When the vacancy left by removing a top Mg atom (originally bonded to 5 F) and 2 F on MgF2(110) (1.58 nm² cell) is calculated with rev-vdW-DF2//r²SCAN+rVV10 (remark: not checked against measurements), the change in energy once the other metal atoms can change sites is -1.00 eV.

We ran HSE06-D3(BJ)//r²SCAN+rVV10 on the vacancy left by removing a top Ni atom (originally bonded to 5 F) and 2 F on NiF<sub>2</sub>(110) facet (surface area of 1.20 nm² per cell) (remark: not checked against measurements) and found that its change in energy once the other metal atoms can change sites is -1.06 eV.